Computed values

VPt3 (Pm-3m) (+3% uniaxial strain along [001]) was studied in CHGNet 0.3.0 (machine-learned potential) (remark: without LO-TO splitting), where its highest optical phonon frequency at Γ equals 126 cm⁻¹.

Sr2OI2 (Ibam) (+2% biaxial strain in the (100) plane) was studied in PBEsol (remark: without LO-TO splitting), where its highest optical phonon frequency at Γ equals 437 cm⁻¹.